Simulation summary

crystal & symmetry & system & theory & lattice parameter a [angstrom] & length of lattice vector c [angstrom] & calculated density [g/cm^3] & mean NN distance [angstrom] & d$_{min}$(Ti–first shell) [angstrom] & first-shell Ti bond distance (max.) [angstrom] \\
\hline
rhombohedral Ti$_3$Hf$_2$C$_2$N$_3$ & R3m, no. 160 & +1.2% biaxial strain in the (0001) plane & PBE & 3.171 & 37.79 & 8.578 & 2.203 & 2.162 & 2.217 \\